r²SCAN gives F at the hcp Ru Σ7(0001) twist boundary (substitutional at Ru site, 0.75 solute atoms/nm²) a shortest F–Ru interatomic distance of 2.08 Å, a Bader charge qB of the F impurity of -0.72 e and an expansion normal to the boundary relative to the clean boundary of 0.00 Å.